Calculations on H on C's site in 3C-SiC in F-43m (neutral, 1 unpaired electron, H relaxed off the site, 1e20 defects/cm³) with HSE06 (partly with r2SCAN force constants) + T-matrix and Boltzmann transport (remark: the same calculation in r2SCAN missed its lab check; leaves out scattering by the defect's spin or reorientation; from a small supercell, whose images affect the defect strongly) yield a mean phonon-defect scattering rate (2 THz) of 1.2 ns⁻¹, a mean phonon-defect scattering rate (3 THz) of 13 ns⁻¹, a mean phonon-defect scattering rate (4 THz) of 210 ns⁻¹, a mean phonon-defect scattering rate (6 THz) of 150 ns⁻¹, a mean phonon-defect scattering rate (8 THz) of 170 ns⁻¹ and a mean phonon-defect scattering rate (12 THz) of 120 ns⁻¹.